| compound | system | functional | remark | result |
|---|---|---|---|---|
| A-La2O3 | Ti at the La position, total magnetic moment 1 μB for q = 0 and 0 μB for q = -1, metastable configuration at q = 0 | HSE06 | the spin is unsure; a lower electronic state was found; one vibration describes it poorly; such values missed their lab check | Huang–Rhys factor on the q = 0 potential energy surface, starting from the q = -1 structure 41; ħω_eff, charge state q = 0, along the 0/-1 configuration coordinate 23 meV; Huang–Rhys factor on the q = -1 potential energy surface, starting from the q = 0 structure 75; ħω_eff, charge state q = -1, along the 0/-1 configuration coordinate 16 meV |
| amorphous Ga-Zn oxide (Ga:Zn = 1:5) | O atom (bonded to 4 Zn; 3.50 Å from the defect) at interstitial H (charge -1; as a hydroxyl; nearest metals Zn at 2.3 Å, Zn at 2.5 Å, Zn at 2.8 Å, Zn at 3.0 Å and Zn at 3.4 Å) | LAK on r2SCAN geometries | such values missed their lab check; a learned potential made the glass; metals trap two of the electrons, and in HSE06 such forms are almost never as stable as charge +1; includes a lasting rearrangement of the glass | ¹⁷O QCC (C_Q) 3.39 MHz |